MgGeN2 [I-42d]
functional: PET-OMAD-S+D3(BJ) (machine-learned potential)
compression modulus: 158 GPa

Nb7Au [Im-3m]
functional: PET-OMAD-S (machine-learned potential)
compression modulus: 164 GPa